First-principles data

crystal & symmetry & case & method & remark & defect formation enthalpy ΔH$_{f}$ [eV] \\
\hline
Ge$_{2}$Si$_{5}$ & Cm & neutral germanium vacancy (site 3 of 4), 42-atom cell, Ge-rich & LDA & doubtful: it includes the strain energy of another functional's geometry & 3.8 \\
4H-Ge & - & neutral monovacancy (site 2 of 2), 32-atom cell, from the pure elements & PBE & doubtful & 2.2 \\
O$_{3}$Sc$_{2}$ & R$\bar{3}$c & neutral native oxygen interstitial, 40-atom cell, O-rich & PBEsol & - & 1.2 \\
B$_{4}$Cr$_{3}$Mo & Amm2 & neutral chromium vacancy (site 2 of 2), 24-atom cell, from the pure elements & PBEsol & - & 2.7 \\
BiSb$_{3}$Se$_{3}$Te$_{3}$ & - & neutral selenium vacancy (next to 1 Bi and 5 Sb) in a sheet, 20-atom cell, from the pure elements & PBEsol+D3(BJ) & - & 2.2 \\
MgCuAl2 & Cmcm & neutral Al interstitial, 32-atom cell, from the pure elements & r²SCAN+rVV10 & doubtful: it includes the strain energy of another functional's geometry & 2.0 \\
NbWSe2Te2 & P3m1 & neutral Nb-on-W antisite, 24-atom cell, from the pure elements & PET-OMat-S (machine-learned potential) & doubtful: it includes the strain energy of another functional's geometry & -1.2 \\
LiNaO$_{6}$Ta$_{2}$ & R3 & neutral tantalum vacancy (site 1 of 2), 40-atom cell, from the pure elements & PBE & doubtful: it includes the strain energy of another functional's geometry & 17.0 \\
Hf$_{2}$IPSi$_{2}$ & P4mm & neutral phosphorus vacancy, 24-atom cell, from the pure elements & SevenNet-0 (machine-learned potential) & - & 1.8 \\
N$_{2}$SnZn & R3m & neutral hydrogen at an interstitial site, 28-atom cell, from the pure elements & PET-OMat-S (machine-learned potential) & - & -0.4 \\
Bi3Se4 & R-3m & neutral N interstitial, 28-atom cell, Bi-rich & PBE+D3(BJ) & - & 2.3 \\
InO$_{4}$ScZn & R3m & neutral zinc-on-indium antisite, 28-atom cell, from the pure elements & PET-OMat-S (machine-learned potential) & - & 2.4 \\
GaInO$_{8}$Sc$_{2}$Zn$_{2}$ & Cm & neutral scandium vacancy (site 2 of 2), 28-atom cell, from the pure elements & r2SCAN & doubtful: it includes the strain energy of another functional's geometry & 12.3 \\
N$_{4}$Si$_{2}$Zr & Pm & neutral nitrogen vacancy (site 8 of 8), 28-atom cell, from the pure elements & PBE & - & 3.2 \\
GeO$_{8}$SiSn$_{2}$ & Cmm2 & neutral native oxygen interstitial, 48-atom cell, from the pure elements & SevenNet-l3i5 (machine-learned potential) & - & 2.5 \\
graphite (C) & P6$_{3}$/mmc & neutral monovacancy (site 2 of 2), 48-atom cell, from the pure elements & vdW-DF-C09 & doubtful: it includes the strain energy of another functional's geometry & 8.1 \\
AuIn$_{2}$ & Fm$\bar{3}$m & neutral native gold interstitial, 24-atom cell, In-rich & optB88-vdW & doubtful: it includes the strain energy of another functional's geometry & 1.5 \\
MoSSe & P$\bar{6}$m2 & neutral molybdenum-on-sulfur antisite, 24-atom cell, from the pure elements & PBE+D2 & doubtful: it includes the strain energy of another functional's geometry & 5.1 \\
HfTe$_{4}$Ti & P$\bar{3}$m1 & neutral tellurium vacancy (next to 3 Hf), 24-atom cell, from the pure elements & PBE+D3(BJ) & - & 3.3 \\
Cl$_{4}$K$_{2}$Pd & P4/mmm & neutral palladium vacancy, 28-atom cell, from the pure elements & MACE-MPA-0 (machine-learned potential) & - & 2.8 \\
CHfMoN & P3m1 & neutral nitrogen-on-carbon antisite, 36-atom cell, from the pure elements & PBEsol & - & -1.7 \\
Al$_{2}$AsIn$_{2}$P$_{3}$ & P1 & neutral aluminum vacancy (next to 4 P), under +0.5% of biaxial strain in the (001) plane (on the ordered crystal's own axes), 32-atom cell, from the pure elements & MACE-MPA-0 (machine-learned potential) & - & 3.7 \\
BSb & - & neutral B vacancy in a sheet, 32-atom cell, B-rich & MACE-MPA-0 (machine-learned potential) & - & 0.3 \\
Ge$_{3}$Si$_{5}$ & Amm2 & neutral copper at an interstitial site, under +1% of biaxial strain in the (100) plane ({110} on the underlying cubic axes), 32-atom cell, Ge-rich & r2SCAN & doubtful: it includes the strain energy of another functional's geometry & 1.7 \\
In2AlGaAs3Sb & Pm & neutral As-on-In antisite (next to 2 As and 2 Sb), 32-atom cell, from the pure elements & PBEsol & - & 1.1 \\
orthorhombic PdSe2 & Pbca & neutral Se-on-Pd antisite, 24-atom cell, Pd-rich & optB88-vdW & doubtful: it includes the strain energy of another functional's geometry & 2.1 \\
GeSc$_{2}$SeTe$_{3}$ & - & neutral tellurium vacancy (site 2 of 3) in a sheet, 28-atom cell, from the pure elements & LDA & doubtful: it includes the strain energy of another functional's geometry & 3.8 \\
Sc7InN8 & C2/m & neutral Sc vacancy (site 4 of 4), 32-atom cell, from the pure elements & r2SCAN & doubtful: it includes the strain energy of another functional's geometry & 10.3 \\
eta2-AlCu & - & neutral aluminum-on-copper antisite (site 1 of 3), 30-atom cell, Al-rich & PBEsol & doubtful: it includes the strain energy of another functional's geometry & 0.6 \\
WC-type NNb & - & neutral oxygen at an interstitial site, 36-atom cell, Nb-rich & PBE & - & 0.5 \\
CGeSiSn & P6$_{3}$mc & neutral tin-on-silicon antisite, 32-atom cell, from the pure elements & PBEsol & - & 1.4 \\
C15 NaPt2 & Fd-3m & neutral Na vacancy, 24-atom cell, Pt-rich & r2SCAN & - & 1.3 \\